First-principles data

Na2PtO6 (No. 148), under 3 GPa pressure; DFT (PBEsol) (remark: doubtful); me*: 1.16 m₀
HfRe2 (No. 194), (0001) plane strained biaxially by +0.75%; SevenNet-l3i5 (machine-learned potential); atomic volume: 17 Å3/atom
zinc-blende MgSe (F-43m); DFT (PBEsol); isotropic shear modulus μ (Hill approximation): 14.95 GPa; Hill-averaged Young's modulus: 40.62 GPa; C11: 58.85 GPa; C12: 42.29 GPa; C44: 22.20 GPa
Li6CS (No. 187); DFT (PBEsol); ΔHf: -0.3 eV/atom
Sn2SeTe (Cm), +1.5% uniaxial strain along [001]; MACE-MPA-0 (machine-learned potential); atomic volume: 31 Å3/atom
TaRuSi (No. 46), (001) plane strained biaxially by +2%; r2SCAN meta-GGA; longest center-to-vertex distance in the Ta coordination polyhedron: 2.946 angstrom; strain component in the direction normal to (001): -1.828 %
Hf5Ge3 (No. 193), -1.5% (10-10) biaxial strain, out-of-plane dimension fixed; DFT (PBE); DOS within ~0.4 eV of EF: 0.495 states/eV per atom; energy relative to the unstrained structure: 9.262 meV per atom; average in-plane stress (tensile positive): -5.063 GPa
Ni2Cu (No. 164); PW91; DOS within ~0.4 eV of EF: 1.193 states/eV per atom; spin polarization near the Fermi level: -48.66 %; largest on-site spin moment: 0.670 μ_B